Calculations on V_O near the Al2O3/GaAs(001) interface (As-terminated GaAs) (1.8 Å into the amorphous Al2O3 from interface 1, the upper As-terminated (001) face of GaAs against Al2O3, total charge +2, reaction: H in the O vacancy + H on a nearby anion → the vacancy + H2) with r2SCAN (remark: one path at one site in one model; a carrier stays in the bands, so the reacting atoms have another charge; a lower spin state wasn't relaxed; only H's modes are counted, with one too many at the saddle; not checked against measurements) yield a zero-point energy of the transition state minus that of the reactant state, with hydrogen of -0.020 eV, a ΔE_ZPE‡ (forward, D) of -0.014 eV, a zero-point shift of the backward barrier, protium of 0.110 eV, a ΔZPE of the reverse barrier with deuterium of 0.078 eV, a change in reaction energy due to zero-point energy, for hydrogen of -0.130 eV and a ZPE(final state) − ZPE(initial state), D isotope of -0.092 eV.
Calculations on a threefold-coordinated Si atom with one dangling bond and three C neighbours, near the interface between SiO2 and 4H-SiC(1-100) (0.2 Å into the 4H-SiC from interface 1, total charge 0, reaction: Si• + H2O → Si-OH + H) with r2SCAN+rVV10 + transition-state theory with a kT/h prefactor (remark: one path at one site in one model; not checked against measurements) yield a log10 of the ZPE-corrected forward rate constant in s⁻¹ at 125 °C of 2.8 and a log10 of the ZPE-corrected forward rate constant in s⁻¹ at 400 °C of 7.2.
Calculations on an ordered monolayer of the sulfonic acid C8H18O3S (R-SO3H → RSO3* + ½ H2, R = octyl) on clean Pt(111) single-crystal surface (1-molecule cell, 5 molecules/nm²) with rev-vdW-DF2 (remark: not checked against measurements) yield a Φ_bare of 5.98 eV.
With RPBE on rescaled rev-vdW-DF2 geometries, we obtain for subsurface interstitial P in stepped Rh(211) (energetically most favourable site 2.15–4.3 Å into the slab, at 1.4 P atoms per square nanometre) (remark: the same calculation in rev-vdW-DF2 missed its lab check on pure metals; a host atom moved far off its site; metastable, as a structure with a displaced host atom lies lower) an absorption energy of P relative to PH3(g) − 3/2 H2(g) (negative = exothermic) of 0.61 eV and an E_rel with respect to P_ads of 3.02 eV.
Calculations on the etch step *Ga + *NH + HCl(g) + H2O(g) → *Ga-Cl + *NH-H + H2O(g) (HCl splitting its H-Cl bond over Ga and NH, with H2O as the proton's relay) on GaN(10-10), with one NH2 on each top Ga and one H on each top N (0.99 nm² cell) with r2SCAN+rVV10 yield a zero-point contribution to ΔE_rxn from separated reactants to separated products of 0.17 eV.
Calculations on aluminium arsenide (AlAs) (F-43m, No. 216) (under [111] uniaxial compressive stress) with r2SCAN (remark: past the first instability in r2SCAN) yield a dilatation ΔV/V_0 at an applied compressive strain of 20% of -11.4 %, a dilatation ΔV/V_0 at an applied compressive strain of 22% of -12.6 %, a dilatation ΔV/V_0 at an applied compressive strain of 23.1% of -13.3 %, a dilatation ΔV/V_0 at an applied compressive strain of 24% of -13.7 %, a dilatation ΔV/V_0 at an applied compressive strain of 25% of -14.2 % and a dilatation ΔV/V_0 at an applied compressive strain of 26% of -14.7 %.
Calculations on randomly placed Re atoms on Al sites in aluminium (Al) (Fm-3m, No. 225) (12.0 defects per 100 lattice sites, static lattice, directionally averaged) with r2SCAN + Kubo-Greenwood on PBEsol geometries yield a ρ_res of 93.9 uOhm cm and a concentration-normalised residual resistivity of the defects of 7.8 μΩ cm per % of sites.
Calculations on a C atom (in C2H5; bonded to 2 H and C, and to Ag of the surface) of the adsorbed product of the step ZnEt2 → ZnEt* + Et* on uncovered (111) face of silver (adsorbed at a surface density of 0.87 × 10¹⁴ per cm²) with r2SCAN ΔSCF on r2SCAN+rVV10 geometries (remark: not checked against measurements; the product may have lower forms) yield a ΔBE (C 1s, adsorbate-free surface WF added) vs. C bonded to 3 H and C in DEZn gas of -3.22 eV, an initial-state part of the C 1s shift (relative to C bonded to 3 H and C in gaseous ZnEt2, after adding the adsorbate-free surface's work function) of 0.70 eV and a final-state (screening) part of the C 1s shift (relative to C bonded to 3 H and C in gaseous ZnEt2, after adding the adsorbate-free surface's work function) of -3.92 eV.
Calculations on the reaction TaBr* → Ta* + Br* on Al-terminated Al3Ta(110) precovered with 2.9 I per nm² (1.4 nm² cell) with harmonic transition-state theory on optB88-vdW//rev-vdW-DF2 (remark: the same calculation in rev-vdW-DF2 missed its lab check on clean surfaces' barriers; an adsorbed state may be short-lived) yield a log10 of the forward rate constant in s⁻¹ at 200 °C of 8.8, a log10 of the forward rate constant in s⁻¹ at 300 °C of 9.5, a log10 of the forward rate constant in s⁻¹ at 400 °C of 10.0 and a 300 °C reverse rate constant per site at unit coverages, log10(k/s⁻¹) of 10.3.
Calculations on the aqueous cleavage of the Si-C bond of Si(OH)3-CH3 (a cluster model of a low-k organosilicate) by acid hydrolysis with H3O⁺ (1 further explicit water, etchant at 1 mol/L, an alternative to the lowest path found, direct path with no adduct) with PBE0-D3(BJ)/SMD//B3LYP-D4 (remark: this method missed its lab check; with so few waters the barrier may be far off) yield a Gibbs free energy of activation ΔG‡ at 25 °C for the greatest climb from the reactants or any previously reached minimum of 165.4 kJ mol⁻¹.
Calculations on In-on-Hf substitutional defect near the amorphous HfO2/amorphous InGaZn4O7 heterointerface (in a-HfO2 at 6.0 Å from interface 2, site with 6 bonds to O, E_F set at the a-InGaZn4O7 valence-band edge, against tetragonal In and hcp Hf phases) with r2SCAN (remark: one site in one model; not checked against measurements) yield a formation energy, charge state +1 of 6.99 eV, a formation energy, charge state 0 of 7.94 eV and a formation energy, charge state -1 of 8.41 eV.
Calculations on the reaction Si-O + HCl → Si-Cl + H-O of one molecule with one Si-O bond in a-SiOCN containing 11 at.% H (Si40O40N18C10H14 cell) (one representative bond, r = 1.66 Å, attacked atom Si (neighbors O ×2, N ×1, C ×1), leaving atom O (neighbors Si ×2, bond angle 120°)) with PBE0-D3(BJ) on r2SCAN+rVV10 geometries (remark: the glass is a bond-switching model) yield a calculated Γ-point band gap of the cell before the molecule is introduced of 6.04 eV, a calculated supercell band gap at Γ with the unreacted molecule nearby of 6.02 eV and a calculated E_g(Γ) of the product cell of 6.16 eV.
With collision-limit rate theory on ωB97M-V//ωB97X-D3(BJ), we obtain for the reaction CoCl2 + HN(CH3)2 → Co(N(CH3)2)Cl + HCl in the gas phase (remark: this method missed its lab check on rates; no saddle was found, and the real rate may be far lower; the pair may be trapped as a complex) a decadic logarithm of an upper limit on the reaction rate constant in cm³ per molecule per second at 100 °C in the high-pressure limit of -21.3, a decadic logarithm of an upper limit on the reaction rate constant in cm³ per molecule per second at 200 °C in the high-pressure limit of -18.7, a decadic logarithm of an upper limit on the reaction rate constant in cm³ per molecule per second at 300 °C in the high-pressure limit of -16.9 and a decadic logarithm of an upper limit on the reaction rate constant in cm³ per molecule per second at 400 °C in the high-pressure limit of -15.7.
With DD-r2SCAN, we obtain for an In_Zn-Ag_Zn pair in zinc monoxide (ZnO) (minimum-energy configuration at every charge state) (remark: not checked against measurements) a lowest eigenvalue of the elastic dipole tensor in charge state +1, with the Fermi level at the VBM (positive for lattice expansion) of 10.4 eV, a middle eigenvalue of the elastic dipole tensor, charge state +1, E_F at the valence band maximum (positive for lattice expansion) of 13.7 eV and a largest eigenvalue of the defect force-dipole tensor at charge +1, with the Fermi level at the valence band edge (positive when the defect expands the lattice) of 18.6 eV.
Calculations on N on an interstitial site of the Al-terminated θ-CuAl2(001) / Ta-terminated WC-type TaN(0001) coincidence interface (solute coverage 1 atom per 1.08 nm², 3:15 coincidence cell, 15° rotation, TaN strained 0.1% and -3.7%) with r2SCAN (remark: not checked against measurements; an idealized interface, with no sites tried inside the TaN; the host has moments that may be an artifact; the conductor would break within itself first; the fracture surfaces are metastable) yield an E_seg,FS (interstitial site in bulk CuAl2, solute on the TaN fracture surface, negative if favourable) of -1.34 eV.
With transition-state theory on ωB97M(2)//PBE0-D3(BJ), we obtain for the gas-phase reaction La(Me-amd)3 + H2O → La(OH)(Me-amd)2 + HMe-amd (Me-amd: N,N'-dimethylacetamidinato) (remark: not checked against measurements; the saddle lies below the separated products; the reactants first form a complex; the barrier from the reactants' complex may be much higher) a common logarithm of the pseudo-unimolecular rate constant in s⁻¹ at 400 °C with the co-reactant at 100 Pa of 6.1.
Calculations on the reaction SiH3Cl* → SiH3* + Cl* on Si-terminated tetragonal WSi2(112) precovered with 9.6 CO per nm² (1.24 nm² cell) with harmonic transition-state theory on r2SCAN+rVV10//rev-vdW-DF2 (remark: the same calculation in rev-vdW-DF2 missed its lab check on clean surfaces' barriers; the surface itself rearranges; the layer rearranges into a lower form than its reference; an adsorbed state may be short-lived; the layer has a lower arrangement that the search missed; counts from the reactant's rearranged layer; the top may be too high, as its layer is in a higher form than the reactant's; the search may have missed a lower arrangement of the layer; may include a further rebuilding of the surface; the layer is metastable) yield a log10 of the forward rate constant in s⁻¹ at 200 °C of -2.0, a log10 of the forward rate constant in s⁻¹ at 300 °C of 0.4 and a log10 of the forward rate constant in s⁻¹ at 400 °C of 2.1.
With optB86b-vdW on r2SCAN geometries, we obtain for V migration by the vacancy mechanism in TaB2 (P6/mmm) (on Ta's site, paired with a vacancy of Ta) (remark: not checked against measurements; activation energies built on it missed their lab check) a barrier to migration parallel to the (001) plane of 5.53 eV, an upper bound on the 3D migration barrier of 8.14 eV and an E_saddle,max (solute hops) − E_min (solute–vacancy pair) of 4.15 eV.
Calculations on iron cluster (n = 5) on a monolayer MoTe2 support (lowest-energy isomer identified, without surface reaction) with PBEsol (remark: the same calculation in r2SCAN+rVV10 missed its lab check; rests on an intact structure that is metastable against reacting with the surface) yield a reaction energy for dissociation into adsorbed fragments of 3 and 2 atoms of 0.31 eV.
With HSE06, we obtain for a Mg_Al-C_O pair in sapphire (aluminium oxide) (charge -1, spin 1, about C1 symmetry, nucleus: Al with 5 O at 1.85 to 2.00 Å and 1 C at 1.93 Å, 1.93 Å from the atom with the most spin) (remark: the isotropic part lacks core polarization) an isotropic component of the aluminum-27 hyperfine interaction of 25.5 MHz and an axial part b of the aluminum-27 hyperfine interaction (A∥ = A_iso + 2b) of 5.15 MHz.
Calculations on Al on Os's site at the I2 stacking fault on (0001) in Os (P63/mmc) with r2SCAN (remark: this method missed its lab check; the reference site may not be converged) yield a change in fault energy per 1% of sites, estimated for a dilute random solid solution of -28.2 mJ/m².
Calculations on an adlayer of atomic N on Al/Cu-terminated θ-CuAl2(101) (1.41 nm² cell) with rev-vdW-DF2 (remark: the surface itself rearranges) yield a Φ at 0.7 adsorbates per nm² of 4.55 eV, a mean Bader charge per adsorbate at 0.7 per nm² of -2.45 e, a Φ at 4.3 adsorbates per nm² of 4.39 eV, a mean Bader charge per adsorbate at 4.3 per nm² of -2.42 e, a Φ at 6.4 adsorbates per nm² of 4.39 eV and a mean Bader charge per adsorbate at 6.4 per nm² of -2.23 e.
With r2SCAN, we obtain for polar orthorhombic (Pca21) HfO2 with Sr on 3.12% of the cation sites, compensating vacancies on 1.56% of the O sites and uncompensated vacancies on 3.12% of the O sites (stress-free, one quasi-random Hf31SrO61 cell, single domain, axis 1 the long one and 3 along the polarization as counted from fluorite) (remark: not checked against measurements) a piezoelectric tensor element e33 of -1.39 C/m2, a piezoelectric tensor element e31 of -1.57 C/m2, a piezoelectric tensor element e32 of -1.39 C/m2, a piezoelectric tensor element e15 of -0.28 C/m2 and a piezoelectric tensor element e24 of 0.52 C/m2.
Calculations on the reaction O-AlMe2* + H2O → O-AlMe(OH)* + CH4 (co-reactant's ligand exchange; following O-H* + AlMe3 → O-AlMe2* + CH4; the grafted Al is bonded to one O and one OH of the surface) on a-HfO2 surface, OH coverage 6.7 nm⁻² (1.19 nm² supercell) with rev-vdW-DF2//r2SCAN+rVV10 (remark: r2SCAN+rVV10 missed its lab check on barriers; a higher saddle may lie on the way; one patch of a glass that a learned potential made; other bonds change too; the barrier may be largely the molecule's release from another site) yield an activation energy of the reverse reaction starting from the adsorbed products of 1.25 eV.